When an ordered monolayer of the aminosilane C10H17NSi (O-H* + R-SiMe2(NMe2) → O-SiMe2R* + HNMe2, R = phenyl) on α-quartz SiO2(0001) with 9.7 geminal silanols per nm² (2.44 molecules per nm², 2 per cell) is calculated with rev-vdW-DF2 (remark: this kind of calculation missed its lab check; such tilts were far too large), the mean chain tilt from the substrate normal is 51.5 °.
We ran rev-vdW-DF2 on an ordered monolayer of the phosphonic acid C6H2F5O3P (R-PO(OH)2 → RPO3H* + ½ H2, R = pentafluorophenyl) on bare Cu(111) (3.64 molecules per nm², 2 per cell) (remark: this kind of calculation missed its lab check; such tilts were far too large) and found that its mean chain tilt from the substrate normal is 28 °.
When an ordered monolayer of the alkyne C20H38 (R-C≡CH → RCC* + ½ H2, R = octadecyl) on clean Mo(110) (4.09 molecules/nm², 2 per cell) is calculated with rev-vdW-DF2 (remark: this kind of calculation missed its lab check; such tilts were far too large), the mean chain tilt from the substrate normal is 41.5 °.
When an ordered monolayer of the alkene C14H25F3 (Si-H* + R-CH=CH2 → Si-CH2CH2R*, R = 12,12,12-trifluorododecyl) on Si(111) surface whose outermost atoms are each bonded to one terminal H (3.91 molecules/nm², 2 per cell) is calculated with rev-vdW-DF2 (remark: this kind of calculation missed its lab check; such tilts were far too large), the mean chain tilt from the substrate normal is 47.5 °.
We ran rev-vdW-DF2 on an ordered monolayer of the alkyne C6H10 (R-C≡CH → RCC* + ½ H2, R = butyl) on uncoated TiN(100) substrate (4.48 molecules/nm², 2 per cell) (remark: this kind of calculation missed its lab check; such tilts were far too large) and found that its mean chain tilt from the substrate normal is 50 °.